First-principles data

V_O with added Cl near the a-HfO2/a-In3GaZn2O8 interface, 0.5 Å into the amorphous In3GaZn2O8 from interface 1 by DFT (r2SCAN) (remark: one site in one model; a lower structure may be missing; not checked against measurements) => ΔE_pass relative to Cl2 molecules, E_F at mid-gap of a-In3GaZn2O8 (negative = exothermic) -1.78 eV, reaction energy for passivating the defect with HCl and liberating 1/2 H2, Fermi level at the middle of the amorphous In3GaZn2O8 band gap (exothermic negative) -0.81 eV
perovskite-type BaTiO3 in which hafnium replaces 7 of the titanium atoms in 8 formula units, one quasi-random cell, stress-free, space group Pm-3m, pseudocubic axes a ≤ b ≤ c, single domain at 0 K and fixed strain by r2SCAN+rVV10 with PBEsol's Born charges and ε∞ (remark: not checked against measurements) => large-signal ε_r (E ∥ c, ±1 MV/cm) 67.6, polarization change ΔP along c under an applied field of 1 MV/cm 5.90 μC cm⁻², volumetric capacitive energy density at 1 MV cm⁻¹ along c 2.46 J/cm³